Simulation summary

formula & space group & theory & remark & result \\
\hline
Sr2SnTiO6 & P4/mmm & RPBE & - & formation energy per atom -2.62 eV atom⁻¹ \\
HfSe$_{2}$O$_{6}$ & #14 & SevenNet-l3i5 (machine-learned potential) & without LO-TO splitting & ω$_{max}$(Γ) 901 cm⁻¹ \\